First-principles data

| formula | space group | case | experiment | theory | remark | result |
|---|---|---|---|---|---|---|
| K4Nb3O10 | I4/mmm, no. 139 | - | - | r2SCAN meta-GGA | - | calculated band gap 0.00 eV |
| SrRhP | P213 | (520) surface | - | r2SCAN meta-GGA | - | vacuum work function 3.24 eV |
| Cs2Fe2ZrMo6O24 | P-1 | - | - | r²SCAN+U, with HSE06's ε∞ | - | ε(0) 10.3 |
| (100) Ca3Mo2O7 surface | Cmc21, no. 36 | - | - | r2SCAN meta-GGA | - | surface energy 0.90 J/m2 |
| CaGdAl4 | F-43m, no. 216 | - | - | r2SCAN meta-GGA | - | max. atomic moment 7.35 μ_B; magnetisation μ_0M 0.00 T; absolute value of the spin polarization at E_F 0.00 %; FM stabilisation energy against the most favourable competing order -19 meV per magnetic atom |
| Ga2O3 | C2/m, no. 12 | - | - | a learned potential, at 300 K with vibrations, on a structure that the potential relaxed and DFT didn't | - | mean atomic volume at T = 300 K from a machine-learned force field with lattice vibrations 10.48 Å³/atom |
| LaCu3Cr4O12 | Im-3, no. 204 | temperature: 300 | - | Boltzmann equation in PET-OMat, on a structure that the potential relaxed and DFT didn't | without scattering by spins | κ_L along b at 300 K (BTE, MLIP) 17.51 W/m-K; lattice thermal conductivity along the c axis at 300 K (BTE, MLIP) 17.51 W/m-K |
| ScFeGe | P-62m, no. 189 | - | - | r2SCAN meta-GGA | - | root-mean-square band velocity at E_F 1.06 10⁵ m/s; a-axis plasma energy ħω_p 0.51 eV; unscreened plasma frequency along b 0.51 eV; c-axis plasma frequency 0.76 eV |
| LaGa2 | P6/mmm, no. 191 | - | band gap = 0 eV (a metal, no gap) | DFT (PBEsol) | - | calculated band gap 0.00 eV |
| Ag2HgSiSe2S2 | C2, no. 5 | - | - | r²SCAN+rVV10 | - | calculated Kane energy E_P of the lowest direct interband transition 1.22 eV |
| Nb15MoO40F | C2, no. 5 | - | - | r2SCAN meta-GGA | - | total magnetic moment per atom 0.00 Bohr magnetons per atom |
| DyICl2 | C2/m, no. 12 | - | - | BSE on r²SCAN | - | Cl K-edge linear dichroism 0.08 Mb; BSE core-exciton binding energy of the first Cl K-edge peak 1.5 eV |
| Sc5AsS4 | Immm, no. 71 | - | - | r2SCAN meta-GGA | - | D_calc 3.89 g cm⁻³; formation energy with respect to competing phases 13 meV per atom; cohesive energy of the solid 5.48 eV atom⁻¹; N(E_F) 0.48 per eV per atom |
| Hf2NbTe2 | I4/mmm, no. 139 | - | - | r²SCAN+rVV10 | - | D_calc 9.75 g cm⁻³; formation energy with respect to competing phases -39 meV per atom; cohesive energy of the solid 5.72 eV atom⁻¹; N(E_F) 0.43 per eV per atom |
| Co4InO8 | F-43m, no. 216 | - | - | Boltzmann equation in r²SCAN+U | - | coherence fraction κ_C/κ_L at 300 K (r2SCAN+U, BTE) 1.07 %; average frequency-normalised phonon broadening at 300 K from r2SCAN+U Boltzmann transport calculations 0.67 % |
| Y3AsTe3 | P21/m, no. 11 | - | - | r²SCAN+rVV10 | - | rigidity modulus 28 GPa; modulus of elasticity in tension 70 GPa |
| LaWN3 | R3c | - | - | HSE06 with spin-orbit coupling where it matters, at 300 K | - | density of states effective mass for electrons m_de with the HSE06 hybrid functional 2.69 m_0 |
| Gd3Pd4 | R-3 | (41-50) surface | - | r2SCAN meta-GGA | - | surface energy 1.20 J/m2 |
| Ti2VO4 | Fdd2, no. 43 | - | - | r²SCAN+U | - | D_calc 4.71 g cm⁻³; formation energy with respect to competing phases 49 meV per atom |
| ZrV2H4 | I41/a, no. 88 | - | - | r2SCAN meta-GGA | - | cell volume per atom 8.3 Å³/atom |
| Sb3AsTe6 | Cm, no. 8 | - | - | HSE06 hybrid DFT | - | calculated band gap 0.57 eV |
| MnCoCuGe2 | P3m1, no. 156 | - | - | r2SCAN meta-GGA | - | total magnetic moment per atom 0.00 Bohr magnetons per atom |
| Zr4Zn2O | C2/m, no. 12 | - | - | DFT (PBEsol) | - | electrical resistivity at 300 K 85.0 μΩ-cm |
| (11-21) Y3Pd2In3 surface | P-62m, no. 189 | - | - | r2SCAN meta-GGA | - | surface energy 1.07 J/m2 |